DFT results

Crystal & Space group & Case & Theory & Remark & Result \\
\hline
In2SeS & P-6m2 & +1% biaxial strain in the (0001) plane & B3LYP & - & calculated E$_{gap}$ 1.41 eV \\
tetragonal SrIr$_{2}$P$_{2}$ & I4/mmm, No. 139 & +3% [110] uniaxial strain & HSE06 & - & volume per atom 18.7 A^3/atom \\
tetragonal Co$_{2}$PdFe$_{4}$ & I4mm, No. 107 & (110) in-plane biaxial strain of +1.6% & r2SCAN & - & magnetization M 2.20 μB per atom \\
tetragonal Pt$_{5}$SnSb & P4/mmm, No. 123 & - & SevenNet-l3i5 (machine-learned potential) & - & volume per atom 18.2 A^3/atom \\
cubic Nb$_{3}$Ru & Pm$\bar{3}$n, No. 223 & -0.5% [111] uniaxial strain & r2SCAN & - & lattice parameter a 5.139 Å; calculated density 9.293 g/cm3; average nearest-neighbor distance ⟨d$_{NN}$⟩ 2.644 Å; minimum distance from Nb to its nearest neighbors 2.570 Å; largest Nb–ligand distance in the first coordination shell 3.151 Å; ⟨ε$_{⊥}$⟩ 0.190 % \\
monoclinic BiTeSe$_{3}$ & P2$_{1}$/m, No. 11 & under 6 GPa & r2SCAN & - & volume per atom 26.2 A^3/atom \\
monoclinic ZrTaSe$_{4}$ & C2/m, No. 12 & - & rMGGAC & - & density of states N(E) averaged over approximately E$_{F}$ ± 0.2 eV 0.368 states/eV per atom \\
monoclinic LiTlO & C2/m, No. 12 & - & r2SCAN & doubtful: it includes the strain energy of another functional's geometry & ΔE$_{f}$ -1.25 eV/atom \\
tetragonal AuGaS$_{2}$ & I$\bar{4}$2d, No. 122 & - & r2SCAN & - & hole effective mass m$_{h}$* harmonically averaged over directions 0.193 m_e; median optical transition energy 4.696 eV \\
tetragonal CaMoO$_{3}$ & I4/mcm, No. 140 & in the unit cell of SrMoO$_{3}$ & PBEsol & - & density of states N(E) averaged over approximately E$_{F}$ ± 0.4 eV 0.484 states/eV per atom \\
orthorhombic WRuCoAl & Pmmm, No. 47 & - & PBEsol & without LO-TO splitting & highest phonon wavenumber at q = 0 (without LO–TO splitting) 373 cm⁻¹ \\
rhombohedral Ba$_{2}$MnIn$_{2}$O$_{6}$ & R$\bar{3}$m, No. 166 & - & PBEsol & - & magnetization M 0.27 μB per atom \\
Ca4RhGa3 & Pmm2 & - & PET-MAD-S 1.6 (machine-learned potential) & - & Hill shear modulus 24.15 GPa; E$_{VRH}$ 60.06 GPa; Poisson's ratio (Voigt–Reuss–Hill average) 0.243; polycrystalline longitudinal elastic wave velocity v$_{l}$ 4.304 km/s; transverse wave speed c$_{T}$ in a polycrystalline solid 2.507 km/s; Debye temperature Θ$_{D}$ from the average sound velocity 281.2 K \\
tetragonal TiPdSi$_{2}$ & P4/mmm, No. 123 & - & PBEsol & - & volume per atom 13.8 A^3/atom \\
tetragonal Zn$_{4}$HgO$_{5}$ & I4/m, No. 87 & - & PBEsol & - & ΔE$_{f}$ -1.09 eV/atom \\
Mg2RuAl & P63/mmc & - & HSE06 & - & calculated E$_{gap}$ 0.00 eV \\
tetragonal Pb$_{4}$SbAsBr$_{2}$ & I$\bar{4}$m2, No. 119 & (001) in-plane biaxial strain of +1.5% & WC & - & elastic strain energy 4.859 meV per atom; average in-plane normal stress (+ tensile, − compressive) 1.550 GPa \\
Cs2Hg2Te3 & C2/m & +3% shear strain between [100] and [010] & EV93 & - & calculated smallest direct gap 0.557 eV \\
tetragonal Cu$_{5}$In$_{4}$ & I4/mmm, No. 139 & - & r2SCAN & - & volume per atom 16.6 A^3/atom \\
rhombohedral BaSrPBr & R3m, No. 160 & - & PBEsol & - & CBM effective mass 0.46 m_e \\
ScFe5 & P6/mmm & +4.5% shear strain between [1-100] and [11-20] & r2SCAN & doubtful & minimum distance from Fe to its nearest neighbors 2.418 Å \\
MgPb2ZnS4 & I-4 & at 4 GPa & HSE06 & - & calculated smallest direct gap 2.220 eV \\
Fe14AlSi & Cmmm & - & PBEsol+DMFT & - & maximum long-time d-shell magnetic moment in the paramagnetic phase 2.029 μ_B; largest equal-time local magnetic moment of any d shell 2.432 μ_B \\
orthorhombic Rh$_{2}$Pt$_{7}$ & Fmmm, No. 69 & - & HISS & - & density of states N(E) averaged over approximately E$_{F}$ ± 0.2 eV 1.041 states/eV per atom \\